DFT results

formula  system  theory  shortest Pt-C distance [Å]  Pt-N distance [Å]
gaseous Pt(CO)2(NCMe)⁺  doublet, rearranged, cation of: (acetonitrile)dicarbonylplatinum  ωB97X-D3(BJ)  1.921  2.056